Simulation summary

Within r2SCAN meta-GGA, Au3Al2 intermetallic [R-3m] is found to have a density of states N(E) averaged over approximately E_F ± 0.4 eV of 0.304 states/eV per atom. Selenium incorporated on the phosphorus sublattice (site 4 of 7) in Al6BP7 [R3m] (on 1 of 21 sublattice sites) was studied in DFT-LDA (remark: doubtful), where its net μ_spin per cell equals 0.001 μ_B and its largest atomic spin magnetic moment equals 0.000 μ_B. Antimony incorporated on the tellurium sublattice in Ga2S2Te [I4_1md] (on 1 of 8 sublattice sites) was studied in r2SCAN+D3(BJ), where its net μ_spin per cell equals 1 μ_B and its largest atomic spin magnetic moment equals 0.374 μ_B. A neutral Mn vacancy in Mn6N [C2/m] (28-atom cell) was studied in r2SCAN meta-GGA (remark: doubtful), where its displacement d_max of the most displaced host atom equals 0.257 Å. Mg2Pt2ZnIn [P-4m2] was studied in r2SCAN+D3(BJ)-ATM, where its cell volume per atom equals 19.6 Å3/atom. the magnesium scandium indium sulfide MgScInS4 [Imma] was studied in r2SCAN meta-GGA, where its cell length a equals 7.535 Å, its lattice constant b equals 7.569 Å and its c-axis length equals 10.72 Å. Within r2SCAN meta-GGA, Cs2CeI3Br3 [P1] is found to have a mean nearest-neighbour (NN) separation for iodine of 3.035 Å. Within r2SCAN meta-GGA, the (100) surface of GaMoO4F [P4/nmm] (13.6 Å film) is found to have a CBM depth below vacuum of 4.90 eV. Cs2HfF4Cl2 [C2/m] was studied in evGW0@r2SCAN, where its calculated widest DOS gap near the Fermi level E_F equals 9.189 eV and its calculated electronic gap between occupied and empty levels equals 9.189 eV. Within HSE06 hybrid DFT, the (001) face of titanium ruthenium antimonide Ti5Ru6Sb [Immm] (6.5 Å thick film) is found to have a calculated energy gap of 0.00 eV. Within PET-MAD-S 1.6 (machine-learned potential), BiPt2SbSe2 [Pm] is found to have a cell volume per atom of 23.4 Å3/atom. The (100) face of magnesium zirconium antimonide MgZrSb [P4/nmm] (10.8 Å thick film) was studied in r2SCAN meta-GGA, where its electron work function equals 3.95 eV. Within DFT-LDA, MoWRh6Al4 [I4/mmm] is found to have a density of states N(E) averaged over approximately E_F ± 0.4 eV of 0.399 states/eV per atom. Mg14YSc [P4/mmm] was studied in DFT-LDA, where its density of states N(E) averaged over approximately E_F ± 0.4 eV equals 0.465 states/eV per atom. A neutral vacant carbon site (site 1 of 5) in C5SiTa4Zr2 [Pm] (24-atom supercell) was studied in r2SCAN meta-GGA, where its average outward relaxation of the first-neighbor shell around the defect equals 0.107 Å and its displacement d_max of the most displaced host atom equals 0.137 Å. Within HSE06 hybrid DFT, the (010) face of BaIS [C2/m] (9.5 Å thick film) is found to have an ionization potential of 5.08 eV. Within r2SCAN+D3(BJ)-ATM, hydrogen incorporated on the oxygen sublattice (next to 1 Ti) in Ruddlesden-Popper strontium orthotitanate [I4/mmm] (on 1 of 20 sublattice sites) (remark: doubtful) is found to have a net μ_spin per cell of 0.111 μ_B and a largest atomic spin magnetic moment of 0.018 μ_B. Within HSE06 hybrid DFT, lead incorporated on the gallium sublattice in chalcopyrite AGSe (on 1 of 8 sublattice sites) is found to have a calculated widest DOS gap near the Fermi level E_F of 0.675 eV and a calculated electronic gap between occupied and empty levels of 0.000 eV. In experiments on undoped AgGaSe2 (chalcopyrite, I-42d), the band gap is 1.8 eV (298 K). The (11-20) surface of BaPd2Ga [R-3m] (8.8 Å film) was studied in DFT-LDA (remark: doubtful), where its density of states N(E) averaged over approximately E_F ± 0.2 eV equals 0.534 states/eV per atom. Within DFT (PBEsol), Mo3Co3Al2 [R32] (remark: without LO-TO splitting) is found to have a highest phonon wavenumber at q = 0 (without LO–TO splitting) of 337 cm^-1. the strontium tungsten gallium oxide SrWGaO5 [C2/c] was studied in DFT (PBEsol), where its density of states N(E) averaged over approximately E_F ± 0.4 eV equals 0.356 states/eV per atom, its G_Hill equals 44.52 GPa, its VRH Young's modulus equals 117.7 GPa, its ν (Hill average) equals 0.322, its isotropic aggregate V_P equals 5.078 km/s and its speed of sound (shear waves, polycrystal) equals 2.604 km/s. Lead incorporated on the strontium sublattice in Ag2BaF2SrTe2 [P4mm] (on 1 of 4 sublattice sites) was studied in DFT-LDA, where its calculated widest DOS gap near the Fermi level E_F equals 1.277 eV and its calculated electronic gap between occupied and empty levels equals 1.277 eV. Within MS0, the (100) face of Y2Ag2Sn intermetallic [P4/mbm] (15.2 Å thick film) is found to have a density of states N(E) averaged over approximately E_F ± 0.2 eV of 0.720 states/eV per atom. the cadmium zinc oxide Cd4ZnO5 [R3m] was studied in DFT (PBEsol), where its C44 equals 13.23 GPa, its ν (Hill average) equals 0.423, its isotropic aggregate V_P equals 4.495 km/s, its speed of sound (shear waves, polycrystal) equals 1.639 km/s and its elastic Debye temperature θ_D equals 223.8 K.